Q: What does PBEsol+DMFT give for ScTiCu in P4/nmm?
A: The long-time d-shell moment in the paramagnet (maximum over sites) is 0.155 μB, the highest instantaneous on-site magnetic moment of the d electrons is 1.680 μB and the quasiparticle mass enhancement factor m*/m<sub>b</sub> is 1.065.

Q: What does PBEsol+DMFT give for α-bismuth iron oxide ((10-10)-plane biaxial strain: -2%)?
A: The long-time d-shell moment in the paramagnet (maximum over sites) is 4.678 μB and the highest instantaneous on-site magnetic moment of the d electrons is 4.707 μB.